DFT results

Ho2UN4 (#55) was studied in HSE06 (remark: 4f levels left out), where its calculated band gap equals 2.3 eV.
Within HSE06, C8H8Br2N2O3 (#9) is found to have a calculated band gap of 3.9 eV.
CsVF5 (#15) was studied in HSE06, where its calculated band gap equals 3.3 eV.
GaV2O4 (#141) was studied in HSE06, where its calculated band gap equals 0.0 eV.
FrIO3 (#160) was studied in HSE06, where its calculated band gap equals 4.4 eV.
Within HSE06, La2Pr2O4Se3 (#38) (remark: 4f levels left out) is found to have a calculated band gap of 2.2 eV.
Within r2SCAN+U, TlCeIn2Cl6 (R3) is found to have a calculated band gap of 2.1 eV.
Within HSE06, AgInHfTe3 (#11) is found to have a calculated band gap of 0.5 eV.
RbCaAlS3 (#63) was studied in HSE06, where its calculated band gap equals 3.6 eV.
BaTb2Mn2O7 (#12) was studied in HSE06 (remark: 4f levels left out), where its calculated band gap equals 0.0 eV.
Cu3As4O6F6 (#8) was studied in HSE06, where its calculated band gap equals 3.4 eV.
TiVSe3 (#148) was studied in HSE06, where its calculated band gap equals 0.9 eV.